DFT results

With r2SCAN meta-GGA, we obtain for the fluorine-gallium pair (F(i)–Ga(Ge)) in diamond-cubic germanium [Fd-3m, No. 227] (at the measured lattice, charge 0, C1 but nearly Cs symmetry, atom: the defect's F, with 1 Ge and 1 Ga as neighbours) a bond angle Ge-F-Ga of 143 degrees.